At the AK13 level, a Cd_Bi center in BiO6VZn2 [P-1] (1 in 4) shows a total magnetic moment per cell of 1 μ_B and a largest local spin magnetic moment μ_spin of 0.750 μ_B. At the r2SCAN meta-GGA level, a Li_Ni center in AlLa3NiS7 [P63] (1 in 4) (remark: not the ground state) shows a total magnetic moment per cell of 5 μ_B and a largest local spin magnetic moment μ_spin of 1.339 μ_B. According to r2SCAN meta-GGA, a Cl_O center (site 1 of 3) in CoO6ReSr2 [P21/c] (1 in 24) (remark: not the ground state; doubtful) has a total magnetic moment per cell of 11 μ_B and a largest local spin magnetic moment μ_spin of 2.608 μ_B. At the mBJ level, a Sr_i^0 center in CaN4SrTi2 [P4mm] (32-atom cell) (remark: doubtful) shows a total magnetic moment per cell of 0.202 μ_B and a largest local spin magnetic moment μ_spin of 0.027 μ_B. According to mBJ, a Sn_Fe center in F6FeLiRb2 [Fm-3m] (1 in 4) has a total magnetic moment per cell of 14 μ_B and a largest local spin magnetic moment μ_spin of 4.159 μ_B. At the r2SCAN meta-GGA level, a neutral In vacancy (site 1 of 7) in In7NAs6 [R3m] (42-atom cell) (remark: doubtful) shows a total magnetic moment per cell of 1.035 μ_B. According to DFT (PBEsol), a neutral Mn vacancy (site 2 of 2) in Cs2Mn3Te4 [Ibam] (36-atom cell) (remark: not the ground state; doubtful: it relaxed to a cell whose proportions differ from the given one's by over 8%) has a total magnetic moment per cell of 53 μ_B and a largest local spin magnetic moment μ_spin of 4.323 μ_B. According to DFT (PBEsol), Y substituting for La in La2FeSnO6 [R-3] (1 in 6) (remark: not the ground state) has a total magnetic moment per cell of 12 μ_B and a largest local spin magnetic moment μ_spin of 3.457 μ_B. At the DFT-LDA level, a Br_Se center (site 2 of 2) in CrS4Se2V2 [P3m1] (1 in 8) (remark: doubtful: the moment doesn't fit the electron count, so bands are partly filled on this k-mesh) shows a total magnetic moment per cell of 6.128 μ_B and a largest local spin magnetic moment μ_spin of 0.769 μ_B. At the r2SCAN+D3(BJ) level, a Te_S center (site 2 of 3) in Pt2S3Se5V2 [Cm] (1 in 6) shows a total magnetic moment per cell of 4.001 μ_B and a largest local spin magnetic moment μ_spin of 1.360 μ_B. According to optPBE-vdW, a Na_Sr center (site 3 of 3) in δ-O3SiSr (1 in 6) has a total magnetic moment per cell of 0.999 μ_B and a largest local spin magnetic moment μ_spin of 0.161 μ_B. According to DFT (PBEsol), an As_P center in H2MnPCO6 [C2/m] (1 in 4) has a total magnetic moment per cell of 20 μ_B and a largest local spin magnetic moment μ_spin of 4.311 μ_B. At the AK13 level, a Ge_Al center (4-fold site) in Al2Ca2O5 [Fmmm] (1 in 8) shows a total magnetic moment per cell of 1 μ_B and a largest local spin magnetic moment μ_spin of 0.329 μ_B. According to r2SCAN+rVV10, Cu substituting for Fe in K2FeGeTe4 [I-42m] (1 in 4) has a total magnetic moment per cell of 13 μ_B and a largest local spin magnetic moment μ_spin of 3.573 μ_B. According to DFT (PBEsol), a Zn_Tl center in CsTeTl [P3m1] (1 in 9) (remark: doubtful) has a total magnetic moment per cell of 0.364 μ_B and a largest local spin magnetic moment μ_spin of 0.029 μ_B. According to r2SCAN meta-GGA, Li substituting for Si (site 2 of 2) in moganite (SiO2) [C2/c] (1 in 18) has a total magnetic moment per cell of 3 μ_B and a largest local spin magnetic moment μ_spin of 0.682 μ_B. At the r2SCAN meta-GGA level, a Ga_Sn center in F6SnZn [R-3] (1 in 4) shows a total magnetic moment per cell of 1 μ_B and a largest local spin magnetic moment μ_spin of 0.113 μ_B. According to r2SCAN meta-GGA, a Zn_Fe^0 center in AlFe2Zn [P4/mmm] (32-atom cell) (remark: doubtful) has a total magnetic moment per cell of 36.24 μ_B. According to r2SCAN meta-GGA, a Ga_Ni center in Ba3NiO4 [R-3c] (1 in 4) has a total magnetic moment per cell of 5 μ_B and a largest local spin magnetic moment μ_spin of 1.312 μ_B. At the r2SCAN+rVV10 level, vanadium at the Cu position in anti-ReO3 Cu3N (1 in 24) (remark: doubtful: the moment doesn't fit the electron count, so bands are partly filled on this k-mesh) shows a total magnetic moment per cell of 2.741 μ_B and a largest local spin magnetic moment μ_spin of 1.711 μ_B. According to optB88-vdW, a Ni_Bi center in rhombohedral double perovskite Ba2BiO6Ta (1 in 4) (remark: doubtful: the moment doesn't fit the electron count, so bands are partly filled on this k-mesh) has a total magnetic moment per cell of 2.246 μ_B and a largest local spin magnetic moment μ_spin of 1.601 μ_B. At the r2SCAN+D3(BJ)-ATM level, In4O9PZn4 [Cm] (far pair) shows a total magnetic moment per cell of 2 μ_B and a largest local spin magnetic moment μ_spin of 0.404 μ_B. According to DFT (PBEsol), a Hg_Ag center (8-fold site) in Ag2AsCuO4 [P1] (1 in 10) (remark: doubtful: the moment doesn't fit the electron count, so bands are partly filled on this k-mesh) has a total magnetic moment per cell of 0.834 μ_B and a largest local spin magnetic moment μ_spin of 0.181 μ_B. At the DFT (PBEsol) level, an Y_Ca center in CaCrF5 [C2/c] (1 in 4) shows a total magnetic moment per cell of 13 μ_B and a largest local spin magnetic moment μ_spin of 2.704 μ_B. At the DFT (PBEsol) level, a Pt_Li center (site 1 of 2) in F6Li2MgMn [R3] (1 in 8) shows a total magnetic moment per cell of 21 μ_B and a largest local spin magnetic moment μ_spin of 4.309 μ_B. According to PBEsol+SOC, an I_i^0 center in AlIO6Ra [P312] (27-atom cell) (remark: doubtful: the cell's symmetry or starting geometry may have kept it from a lower structure) has a total magnetic moment per cell of 0.935 μ_B and a largest local spin magnetic moment μ_spin of 0.399 μ_B. At the r2SCAN meta-GGA level, a Pb_Cu center in AgCu2PS4 [Pmn21] (1 in 8) shows a total magnetic moment per cell of 1 μ_B and a largest local spin magnetic moment μ_spin of 0.224 μ_B. According to WC, a Sb_Te center (site 3 of 3) in Ba2MnTe3 [Pnma] (1 in 24) (remark: not the ground state) has a total magnetic moment per cell of 39 μ_B and a largest local spin magnetic moment μ_spin of 4.358 μ_B. According to r2SCAN meta-GGA, a neutral Sn-on-As antisite in Ba2GaSnAs [P-1] (30-atom cell) (remark: doubtful: the moment doesn't fit the electron count, so bands are partly filled on this k-mesh) has a total magnetic moment per cell of 0.833 μ_B and a largest local spin magnetic moment μ_spin of 0.183 μ_B. At the TASK level, a Cl_Se center (next to 1 Be) in BeMgSe2 [Cm] (1 in 24) shows a total magnetic moment per cell of 0.981 μ_B and a largest local spin magnetic moment μ_spin of 0.205 μ_B. At the DFT (PBEsol) level, a V_Zn^0 center in F6TiZn [P-31c] (48-atom cell) shows a total magnetic moment per cell of 2 μ_B and a largest local spin magnetic moment μ_spin of 0.143 μ_B. At the r2SCAN meta-GGA level, Bi substituting for Se (site 2 of 3) in SrPSe3 [P21/c] (1 in 24) shows a total magnetic moment per cell of 1 μ_B and a largest local spin magnetic moment μ_spin of 0.267 μ_B.